| Formula | Symmetry | Case | Method | Remark | Result |
|---|---|---|---|---|---|
| clean TiN(100) | - | one impact of a neutral 25 eV Cl atom, incident along the normal, aimed at a point 0.1 Å from the highest Ti atom, on a line that passes 0.10 Å from Ti 0.2 Å below the top and 0.10 Å from N 2.2 Å below the top, slab at 0 K, at the moment of the greatest force on the projectile | PBEsol on r2SCAN geometries | not checked against measurements; one trajectory, not a mean | potential energy V (zero for the slab at rest with the projectile far away) 15.60 eV |
| zirconium nitride | No. 225 | vacancy-mediated migration of magnesium, Zr-site substitutional–vacancy pair, vacancy also on the Zr site | r²SCAN | - | QTAIM (Bader) net atomic charge of Mg at the saddle point 1.70 e; μ(Mg) at the transition state 0 μ_B; transition-state relaxation volume 1.3 Å³; shortest Mg–N separation in the transition-state geometry 2.07 Å; shortest Mg–Zr separation in the transition-state geometry 2.66 Å |
| Au_2 cluster supported on a MoSe2 monolayer | - | putative global minimum, unreacted with the surface | rev-vdW-DF2 | the same calculation in r2SCAN+rVV10 missed its lab check | average adatom–adatom binding energy per atom of the cluster, isolated-adatom reference (positive = attractive) 0.87 eV; ΔE for detaching one adatom to infinite separation on the surface 1.74 eV; E_f/atom, referenced to the bulk metal 1.56 eV; per-atom atomisation energy of the adsorbed cluster into gas-phase atoms, leaving the clean slab 1.81 eV |
| decomposition of Si2H6* to SiH3SiH2* + H* over silicon-terminated tetragonal MoSi2(112) with preadsorbed bromine (6.5 atoms/nm²) | - | in-plane cell area 1.24 nm² | rev-vdW-DF2 | this method missed its lab check on clean surfaces' barriers; the surface itself rearranges; the layer rearranges into a higher form than its reference, and a lower one may exist; the layer has a lower arrangement that the search missed | transition-state energy relative to the separately adsorbed products 0.96 eV |
| the aqueous cleavage of the Si-N bond of Si(NHSiH3)3-NH2 (a cluster model of silicon nitride) by water (helped by HF) | - | 3 further explicit waters, etchant at 1 mol/L, associative path | ωB97M-V/SMD//B3LYP-D4 | this method missed its lab check; another of the molecules may react from a side branch more easily; ωB97M-V's Si-N barriers are far below those from measured etch rates | Gibbs free energy of activation ΔG‡ at 25 °C for the greatest climb from the reactants or any previously reached minimum 41.5 kJ mol⁻¹; log₁₀(k_TST/s⁻¹) per bond (25 °C, [etchant] = 1 M) 5.5 |
| tungsten disilicide | No. 139 | interstitial fluorine atom (F_i), energetically most favorable site, gaseous F2 as the F reservoir | PBEsol on rescaled r2SCAN geometries | not checked against measurements | solution energy without ZPE correction 2.92 eV; impurity solution energy after r2SCAN zero-point correction 2.97 eV |
| Ge(111) terminated with 1 ML H (one per top Ge atom) and loaded with 2.4 HCl/nm² | - | removal of one surface atom as GeCl2(g), surface area of 1.25 nm² per cell | RPBE//r2SCAN+rVV10 | not checked against measurements; a rebuilt layer, which a real surface needn't reach; an upper bound | lowest-energy removal cost among the sites examined, any ligands taken off the surface 1.43 eV |
| the reactant complex of the gas-phase oxidative addition Rh(EtCp) + HI → RhH(EtCp)I | - | triplet | PW6B95-D3(BJ)//ωB97X-D3(BJ) | not checked against measurements | ΔH(298 K) relative to separated reactants -77.6 kJ mol⁻¹ |
| monoclinic zirconia | - | niobium-carbon pair (NbZr–CO), charge 0, spin 1/2, on the O site with 4 Zr at a mean 2.21 Å, about C1 symmetry, nucleus: O with 3 Zr at 2.15 to 2.27 Å and 1 Nb at 2.23 Å, 2.54 Å from the atom with the most spin | r2SCAN on HSE06 geometries | this charge is never the stable one; in a test radical the isotropic part was over 25% off the all-electron value | ¹⁷O isotropic hyperfine coupling constant -27.1 MHz; ¹⁷O anisotropic HFCC A_aniso (A∥ = A_iso + 2A_aniso) -10.5 MHz |
| a-InZnO (In:Zn = 1:2) | - | O atom (bonded to 1 In and 3 Zn; 3.25 Å from the defect) at an O vacancy (charge +2; the missing O was bonded to 1 In and 3 Zn; nearest metals Zn at 2.1 Å, Zn at 2.3 Å, In at 2.6 Å, Zn at 2.9 Å and Zn at 2.9 Å) | LAK on r2SCAN geometries | such values missed their lab check; a learned potential made the glass | ¹⁷O quadrupole coupling constant (C_Q) -1.87 MHz |
| tantalum disilicide | No. 180 | isolated [10-10] nanowire with a diameter of 0.58 nm, made, wire stoichiometry Ta5Si10, 15 atoms in the 1D unit cell | r²SCAN | - | fraction of bulk bonds broken in the ideal cut (bond cutoff 3.13 Å) 40 %; proportion of under-coordinated atoms in the unrelaxed, as-cut geometry 100 % |
| reaction Ni(CH2CHCH2)(Cp)* → Ni(CH2CHCH)(Cp)* + H* on Si-terminated NiSi2(111) precovered with 15.6 Ni per nm² | - | in-plane cell area 1.15 nm² | rev-vdW-DF2 | - | C-H bond length in the transition state (breaking bond) 1.72 Å; magnitude of the imaginary vibrational wavenumber at the saddle point, slab kept rigid 697 1/cm; Bader charge on the adsorbate in the transition state (net) -0.80 e; zero-point energy correction to the forward activation energy -0.14 eV |
| a-InGaZnO4 | - | O atom (bonded to 1 Ga and 2 Zn; to 1 In, 1 Ga and 2 Zn without the defect; 2.77 Å from the defect) at interstitial H (charge +1; as a hydroxyl; nearest metals Ga at 2.5 Å, Ga at 2.5 Å, In at 2.8 Å, In at 2.8 Å and Ga at 3.2 Å) | r²SCAN | not checked against measurements; a learned potential made the glass; includes a lasting rearrangement of the glass; without the cell's charged background, about 0.2 eV higher per unit of positive charge; with the core hole its sign may differ | O 1s BE shift (initial state only) vs. mean O BE of the defect-free film 0.29 eV; initial-state O 1s core-level binding energy shift relative to the same atom in the defect-free structure -0.19 eV |
| 2H-aluminum nitride | - | magnesium-lithium pair (MgAl–LiAl), charge-state-specific ground-state geometry | HSE06 | the pair may not be bound; not checked against measurements | algebraically smallest eigenvalue of Pij, the elastic dipole tensor, in the -2 charge state with EF at the valence-band edge (positive if the crystal expands) -5.3 eV; intermediate principal value of the elastic dipole tensor (positive = expansive) for charge state -2, Fermi level at the VBM 22.0 eV; largest principal elastic dipole component, q = -2, Fermi level referenced to and set at the VBM (positive sign for lattice dilation) 22.2 eV |
| all-amorphous Al2O3-on-InGaZnO4 stack | - | Ga atom (bonded to 4 O at 1.87 to 1.92 Å; 3.3 Å from the defect's centre; 0.5 Å into the amorphous InGaZnO4 from the interface) at a Ga vacancy with added 2 H (charge +1; 2.0 Å into the amorphous InGaZnO4 from the interface) in a stack | HSE06 | one small model of the interface; includes a wider rearrangement of the stack | gallium partial atomic charge (IAO scheme, ground state) 1.05 e |
| gas-phase dissociation ZnCl2(SMe2) → ZnCl2 + Me2S | - | - | CCSD(T)//ωB97X-D3(BJ) | not checked against measurements | bond strength (BDE, 0 K) 0.78 eV |
| bare β-Ga2O3(010) | - | O atom (in ClMoO2; bonded to Mo, and to Ga of the surface) of reacted MoO2Cl2 (split into ClMoO2 (on Ga and O) and Cl (on Ga)), coverage 0.73 per nm² | HSE06 ΔSCF on r2SCAN+rVV10 geometries | its lab check passed, but had no case like this; the surface is metastable, as it has a lower form; other products may be lower | BE(O 1s) relative to E_vac of the surface prior to adsorption (single-line experimental calibration) 537.04 eV; O 1s binding energy shift relative to the substrate peak 0.75 eV |
| a-InGaO (In:Ga = 1:5) | - | O atom (bonded to 1 In and 2 Ga; 2.86 Å from the defect) at an O vacancy (charge 0; the missing O was bonded to 4 Ga; nearest metals Ga at 1.5 Å, Ga at 2.0 Å, Ga at 2.3 Å, Ga at 2.4 Å and Ga at 3.3 Å) | LAK on r2SCAN geometries | such values missed their lab check; a learned potential made the glass | ¹⁷O quadrupole coupling constant (C_Q) 5.68 MHz |
| Be/Ti co-doped rocksalt AlN with 12.5% Be and 12.5% Ti on the cation sites | - | fully relaxed Al36Be6Ti6N48 supercell, one special quasi-random structure | r2SCAN+rVV10 | - | mean Bader charge on Al atoms 2.54 e; mean Bader charge on Ti atoms 2.10 e; mean Bader charge on Be atoms 1.75 e; mean Bader charge on N atoms -2.39 e |
| tetragonal (P42/nmc) ZrO2 with La on 9.38% of the cation sites and V on 9.38% of the cation sites | - | stress-free, one quasi-random Zr26La3V3O64 cell | r2SCAN+rVV10 | not checked against measurements; the tetragonal cell is distorted, and is tetragonal only on average | pseudocubic short-axis length 5.135 Å; intermediate edge length of the pseudocubic cell 5.163 Å; longest pseudocubic axis 5.230 Å |
| a-In2O3 | - | O atom (bonded to 3 In at 2.03 to 2.06 Å), quenched, defect-free, sample ID 6 | r2SCAN with semicore states | such values missed their lab check; a learned potential made the glass | ¹⁷O quadrupole coupling constant (C_Q) 4.62 MHz |
| Si3N4 on the polar faces of Al0.25Ga0.75N | - | N atom (bonded to 2 Al at 1.88 to 1.97 Å, 1 Si at 1.93 Å and 1 Ga at 2.12 Å; 3.3 Å from the defect's centre; 0.4 Å into the Al0.25Ga0.75N from the interface at the N face (000-1) of Al0.25Ga0.75N) at an N vacancy (charge +1; 3.3 Å into the Al0.25Ga0.75N from the interface at the N face (000-1) of Al0.25Ga0.75N) in a stack | r2SCAN ΔSCF on HSE06 geometries | atoms' shifts narrowly missed their lab check; one small model of the interface | N 1s core-level shift relative to the mean binding energy inside defect-free Al0.25Ga0.75N 1.00 eV |
| non-crystalline In–Ga–Zn oxide with [In]:[Ga]:[Zn] = 3:1:1 | - | In atom (bonded to 6 O; 3.74 Å from the defect) at an O vacancy (charge +2; the missing O was bonded to 2 In, 1 Ga and 1 Zn; nearest metals Zn at 2.3 Å, In at 2.5 Å, In at 2.7 Å, Ga at 2.9 Å and In at 3.1 Å) | HSE06 on r2SCAN geometries | such values missed their lab check, which had only other elements; a learned potential made the glass | ¹¹⁵In quadrupolar coupling constant C_Q 255 MHz |
| Sc- and H-doped o-Hf0.5Zr0.5O2 (Pca2₁), Sc on 3.12% of cation sites and H on 1.56% of anion sites | - | at zero stress, one Zr16Hf15ScO63H SQS realization, spatially uniform switching, roles of polar and spacer layers exchanged | LDA | not checked against measurements | energy difference between the reversed and initial states at fixed dopant positions 9.8 meV per formula unit; switched charge density along c divided by two (Ps) 55.8 μC/cm² |
| α-cristobalite SiO2(101) with an F coverage of 4.9 nm⁻² | - | ligand transfer F* + SnCl2 → Cl* + SnFCl, which hands Cl to a top Si atom (originally bonded to 3 O and 1 F), surface area of 1.63 nm² per cell | rev-vdW-DF2//r2SCAN+rVV10 | not checked against measurements | pre-reaction adsorption energy, negative for a bound state -0.43 eV; ΔEr from isolated reactants to desorbed products 0.71 eV; energy of the adsorbed product state with respect to the separated reactants 0.30 eV; product desorption energy 0.41 eV |
| Si2N2O (amorphous) | - | reaction Si-O + CH3OH → Si-OCH3 + H-O of one molecule with one Si-O bond, at a typical Si–O–Si linkage of 114°, breaking bond 1.61 Å, target Si bonded to 3 O and 1 N, leaving O to 2 Si | PBE0-D3(BJ) on r2SCAN+rVV10 geometries | a learned potential made the glass; the attacked bond doesn't fully break | theoretical Eg(Γ) at the transition state 5.10 eV; theoretical cell bandgap at the Γ point after the reaction 5.13 eV |
| the reaction Al(C2H5)2* → Al(C2H5)* + C2H5* on Al/Ru-terminated RuAl(110) | - | - | rev-vdW-DF2 | - | Al-C bond length in the transition state (breaking bond) 2.37 Å; magnitude of the imaginary vibrational wavenumber at the saddle point, slab kept rigid 41 1/cm; Bader charge on the adsorbate in the transition state (net) 0.74 e; zero-point energy correction to the forward activation energy -0.01 eV |
| isolated Zr adatom at the A step of stepped Pt(111) (square microfacet) | - | - | PBEsol | the same calculation in r2SCAN+rVV10 missed its lab check on barriers; the adatom is metastable, as it's lower once it enters or rearranges the surface | terrace migration energy for hopping, upper terrace 0.171 eV; edge-diffusion activation barrier at the lower step edge (hop mechanism) 0.767 eV; step-down diffusion barrier via the hopping mechanism, relative to the upper-edge site 0.976 eV; Ehrlich-Schwoebel (ES) barrier, hopping mechanism, as descent saddle minus terrace saddle 0.835 eV; activation energy for step descent via the exchange mechanism, starting at the upper edge 0.120 eV; ES barrier for descent by exchange, E_saddle(step) − E_saddle(terrace) -0.021 eV |
| hydroxylated anatase-phase TiO2 (001), terminal OH site density 4.7 per nm² | - | reaction O-H* + O-Ti(OH)3* → (O)2Ti(OH)2* + H2O (condensation; following O-H* + TiCl4 → O-TiCl3* + HCl and then O-TiCl3* + H2O → O-TiCl2(OH)* + HCl and then O-TiCl2(OH)* + H2O → O-TiCl(OH)2* + HCl and then O-TiCl(OH)2* + H2O → O-Ti(OH)3* + HCl; the grafted Ti is bonded to two O of the surface), A = 1.28 nm² per surface cell | HSE06-D3(BJ)//r2SCAN+rVV10 | not checked against measurements | reaction energy ΔEr to the isolated products 1.93 eV; overall reaction energy to separated products, best site found 0.45 eV; surface reaction energy excluding product desorption 0.36 eV; desorption energy of the gaseous product 1.57 eV |
| a 4-layer stack of WSi2N4 in AbBcBbA CaAbAaC AbBcBbA BcCaCcB stacking | - | sites lettered from the bottom, anions in capitals | optB86b-vdW | not checked against measurements | mean on-site electrostatic potential of layer 2 with respect to that of layer 1 (layers labeled from the bottom) -134.4 mV; mean on-site electrostatic potential of layer 3 with respect to that of layer 2 (layers labeled from the bottom) 137.7 mV; mean on-site electrostatic potential of layer 4 with respect to that of layer 3 (layers labeled from the bottom) 137.7 mV |
| the gas-phase ligand exchange PtH2(CH3)Cp + BH3 → PtH3Cp + BH2CH3 | - | - | CCSD(T)//ωB97X-D3(BJ) | not checked against measurements; a lower saddle may exist; part of the path wasn't followed, so the barrier may be higher; its basis overbinds saddles with such heavy atoms, so the barrier is probably too low | Δ‡H at 298 K referenced to the separated reactants (singlet reaction path) 69.4 kJ mol⁻¹ |
| gaseous TaCl3I | - | name: trichloroiodotantalum | G0W0@ωB97X-D3(BJ)//ωB97X-D3(BJ) | not checked against measurements | EB of occupied level 7 (numbered from the HOMO, degenerate levels grouped) 12.8 eV; EB of occupied level 8 (numbered from the HOMO, degenerate levels grouped) 13.3 eV; EB of occupied level 9 (numbered from the HOMO, degenerate levels grouped) 13.7 eV; EB of occupied level 10 (numbered from the HOMO, degenerate levels grouped) 14.4 eV; EB of occupied level 11 (numbered from the HOMO, degenerate levels grouped) 21.2 eV; EB of occupied level 12 (numbered from the HOMO, degenerate levels grouped) 25.1 eV |